With MACE-MPA-0 (machine-learned potential), we obtain for tetragonal sodium lanthanum titanate in P4/mmm a c44 of 86.45 GPa. Calculations on rhombohedral ScTiH4 in R-3m with PET-MAD-S 1.6 (machine-learned potential) yield a c44 of 57.97 GPa. With DFT (PBEsol), we obtain for rock-salt TaC in Fm-3m a c44 of 181.9 GPa. In the lab, TaC (Fm-3m) shows a C44 of 190 GPa (B1, single crystal, neutron data). With r2SCAN meta-GGA, we obtain for CuPt-ordered InGaSb2 in R3m a c44 of 23.88 GPa, a Voigt-Reuss-Hill Poisson ratio ν_VRH of 0.264, a Vickers hardness HV from an empirical formula of 3.991 GPa, an aggregate compressional wave velocity VP of 3.856 km/s, a polycrystalline shear wave velocity of 2.184 km/s and a θD^el of 227.6 K. With PET-OMat-S (machine-learned potential), we obtain for hexagonal CrFeGe in P-62m (remark: doubtful: it relaxed to a cell whose proportions differ from the given one's by over 8%) a c44 of 88.08 GPa. With MACE-MPA-0 (machine-learned potential), we obtain for tetragonal FeMn2CSn in P4/mmm a c44 of 63.81 GPa. Calculations on tetragonal PtCuAl4 in P4/mmm with MACE-MPA-0 (machine-learned potential) yield a c44 of 40.94 GPa, a Voigt-Reuss-Hill Poisson ratio ν_VRH of 0.330, an aggregate compressional wave velocity VP of 5.193 km/s, a polycrystalline shear wave velocity of 2.618 km/s and a θD^el of 339.1 K. Calculations on Ga3B2P3Sb2 in R3m with PET-OMAD-S (machine-learned potential) yield a c44 of 34.25 GPa.